{"formula": "Cs2AgAmBr6", "sg": "Fm-3m", "xc": "r2SCAN+rVV10", "electron effective mass m* [m0]": 7.20}